Th2NBiO (space group P3m1) was studied in SevenNet-0 (machine-learned potential) (remark: without LO-TO splitting), where its highest Γ-point phonon frequency equals 448 cm-1.
orthorhombic ordered Si0.5Ge0.125Sn0.375 (space group Cmm2, No. 35) (+3% biaxial strain in the (001) plane) was studied in GFN1-xTB (tight binding) (remark: without LO-TO splitting), where its highest Γ-point phonon frequency equals 437 cm-1.
Within rVV10, Hf3Sn2S5Se5 (space group P3m1) (remark: without LO-TO splitting) is found to have a highest Γ-point phonon frequency of 314 cm-1.
tetragonal Ag2Ba2SeTeF2 (space group P4mm, No. 99) (+3% biaxial strain in the (100) plane, other dimensions held) was studied in hybrid DFT (HSE06) (remark: without LO-TO splitting), where its highest Γ-point phonon frequency equals 235 cm-1.